Calculated properties

formula, symmetry, case, functional, remark, result
HfSiO₄/Si(001), -, model's 3 O atoms bonded to two Si and one Hf in the amorphous HfSiO4 in a stack, PBEsol on HSE06 geometries, atoms' shifts narrowly missed their lab check; one small model of the interface, average initial-state oxygen 1s core-level binding energy shift with respect to the mean line position within the amorphous HfSiO₄ 1.14 eV; lowest initial-state O 1s BE shift with respect to the average line position inside the a-HfSiO₄ 0.83 eV; highest initial-state contribution to the oxygen 1s binding-energy shift relative to the mean line inside the a-HfSiO₄ 1.30 eV
+2 charge state of a peroxide created by self-trapping of holes in a-In-Ga-O (In-to-Ga ratio of 1 to 2), -, "localized within a few Å of an O site at the valence band maximum, originally coordinated by three In at 2.02, 2.08 and 2.12 Å", HSE06, "a learned potential made the glass; not checked against measurements, and a related check on crystals missed; one site in one model", (0/+2) charge transition level below the CBM 1.91 eV; (0/+2) charge transition level above the VBM 1.05 eV
the aqueous cleavage of the Nb-O bond of NbO(OH)2-ONbO(OH)2 (a cluster model of Nb2O5) by HF with H3O⁺, -, "3 further explicit waters, etchant at 1 mol/L, its parts already together, a path on which the metal first binds the new group", ωB97M-V/SMD//B3LYP-D4, "this method missed its lab check; the change with temperature is unreliable; the metal has fewer neighbors than in many solids, so may react far more easily than its film; the metal may hold too few waters; ωB97M-V's barriers on metals are below measured ones; forms with a further bridge, which can be much lower, were left out", "maximum Gibbs energy rise from the reactants or any minimum to a later transition state at 80 °C 32.6 kJ/mol; log10 k (Eyring, per bond, k in s⁻¹, 80 °C, 1 M preassociated etchant) 8.0"
the gas-phase dissociative ionization e⁻ + Ru(allyl)Cl(CO)3 → Ru(allyl)Cl(CO)2⁺ + CO + 2 e⁻, -, -, r²SCAN-D4//ωB97X-D3(BJ), not checked against measurements, 0 K thermochemical limit for the reaction 9.79 eV
magnesium oxide MgO, -, substitutional titanium impurity at the magnesium site, G0W0 from r²SCAN + r²SCAN relaxation energies, less sure for a partly filled d or f shell; the host's gap may be too narrow; not converged with the cell's size; not checked against measurements, (+1/+2) charge transition level above the VBM 3.75 eV
an O vacancy holding two H in amorphous InGaZnO4 (cooled at 3 K/ps), -, -, r2SCAN, a learned potential made the glass; not checked against measurements; the RPA puts such levels lower in energy, "standard deviation of the (+2/0) charge transition level over sites 0.17 eV; site-to-site variation (standard deviation) of the +2/0 level, after any energetically favourable hop at each charge 0.20 eV"
gas-phase reaction Ga(NMe2)3 + NH3 → Ga(NH2)(NMe2)2 + HNMe2, -, -, PBE0-D3(BJ), -, size of the imaginary frequency along the reaction coordinate at the transition state 1305 cm⁻¹; R_TS(N-H) for bond breaking 1.264 Å; R_TS(Ga-N) for bond breaking 2.008 Å; N-H distance of the forming bond at the TS 1.359 Å; Ga-N distance of the forming bond at the TS 2.009 Å
3C-SiC, F-43m, "Ni on Si's site, net spin 1 μB at charge +1 and 2 μB at charge 0", DD-r²SCAN, such values missed their lab check, emission bandwidth at 0 K for electron capture by a center of charge +1 0.35 eV